Computed values

Crystal & Space group & System & Functional & Remark & Relative energy taking the Pm atomic ordering with 35% unlike-species pairs as zero [meV atom⁻¹] \\
\hline
monoclinic W$_4$S$_5$Se$_3$ & Pm, No. 6 & 55% unlike-species pairs, Pm ordering & SCAN & doubtful: it includes the strain energy of another functional's geometry & -7.184 \\